compound  space group  theory  result
PbP  P4/mmm  optB88-vdW  density of states within about 0.2 eV of the Fermi energy 0.604 states/eV per atom
zinc-blende GaBi  F-43m  PBE  density of states within about 0.2 eV of the Fermi energy 0.114 states/eV per atom; G_Hill 19.91 GPa; VRH Young's modulus 50.57 GPa; second-order elastic constant C11 54.78 GPa; second-order elastic constant C12 27.61 GPa; second-order elastic constant C44 25.72 GPa